Within PET-OMAD-S (machine-learned potential), tantalum niobium carbide (TaNbC) in #156 is found to have a formation enthalpy of -0.60 eV/atom.

Within EAM (force field), PtCuAl4 intermetallic in #123 is found to have a volume per atom of 17.4 Å3/atom.